| Compound | Space group | Case | Method | Remark | Result |
|---|---|---|---|---|---|
| Rh1 Sb1 Se1 | P213, #198 | vacancy on the Se sublattice (V_Se), under the most favorable growth conditions for the defect | r²SCAN with HSE06 band edges | - | midgap formation energy 2.38 eV |
| LaNi2Sn2 | P4/nmm | (101) surface, ending in La over NiSn | DFT-r2SCAN | - | WF 3.21 eV |
| (101)-oriented Cd1 P1 Pd5 surface | P4/mmm, #123 | half a plane of Pd termination above Pd and Pd | DFT-r2SCAN | - | outward displacement of the outermost Pd atoms relative to the slab centre -0.20 Å |
| (101)-oriented Au2 Nb3 surface | I4/mmm, #139 | half a plane of Nb termination above Au, Nb and Nb | DFT-r2SCAN | - | WF 4.03 eV |
| Ag4 Hg3 Se9 Sn2 | P1, #1 | vacancy on the Se sublattice (V_Se), on the 1a site, fractional coordinates -0.04, 0.34, 0.41 | DFT-HSE06 | further charges may be stable | (0/2+) transition level above the valence band 0.23 eV; (0/2+) transition level below the conduction band 0.77 eV |
| LiNbO3-type MgTiO3 | R3c | O vacancy | r²SCAN with HSE06 band edges | further charges may be stable | number of unpaired electrons (q = +2) 0.00; number of unpaired electrons (q = +1) 1; number of unpaired electrons (q = 0) 0.00 |
| BaAlNbO5 | C2/c | Al vacancy | r²SCAN with HSE06 band edges | - | (2+/3+) triple donor level above the valence band 1.34 eV; (2+/3+) triple donor level below the conduction band 3.14 eV |
| Al1 Sr2 Te5 Y1 | Cmc21, #36 | Mg replacing Y (Mg_Y) | r²SCAN+rVV10 with HSE06 band edges | further charges may be stable | (−/0) acceptor level above the valence band 0.27 eV; (−/0) acceptor level below the conduction band 1.49 eV |
| chalcopyrite GaAlAs2 | - | O replacing As (O_As), under the most favorable growth conditions for the defect | r²SCAN with HSE06 band edges | - | midgap formation energy 2.93 eV |
| diamond cubic Si | - | complex formed by Te on a lattice site and a N interstitial defect (Te_Si–N_i) | DFT-HSE06 | - | binding energy E_b (positive means attraction) for Te_Si• + N_i× ⇌ (Te_Si-N_i)• 1.68 eV |
| berlinite-type GaPO4 | - | Zn replacing Ga (Zn_Ga) | r²SCAN with HSE06 band edges | further charges may be stable | full width at half maximum of the emission band at 300 K for electron capture at charge 0 0.85 eV |
| PbTe3 | P4/nmm | (001) surface, ending in 2 Te over Pb | r²SCAN+rVV10 | - | mean in-plane tensile surface stress 0.4 N/m |
| (10-11)-oriented Pd5 Sr1 surface | P6/mmm, #191 | SrPd2 termination above Pd | DFT-r2SCAN | - | WF 3.71 eV |
| 4H-SiC | - | complex formed by Ti replacing Si and a vacancy on the Si sublattice (Ti_Si–V_Si) | DFT-HSE06 | Ti_Si–v_Si(-4) may not be converged; Ti_Si–v_Si can rearrange into a lower defect | magnetic moment (q = -4) 0 μB |
| Sc1 Se3 Sn1 | Cmc21, #36 | - | r²SCAN+rVV10 | - | overall nucleus-to-nucleus thickness of the 2D sheet 6.62 Å; d_interlayer (bulk) 9.62 Å; closest atomic contact between neighboring layers 3.80 Å |
| Zn2TiO4 | P4322 | interstitial H, in the growth that favours it most | r²SCAN with HSE06 band edges | - | formation energy at the VBM for charge state +1 -1.62 eV; formation energy at the VBM for charge state 0 1.96 eV; formation energy at the VBM for charge state -1 6.08 eV |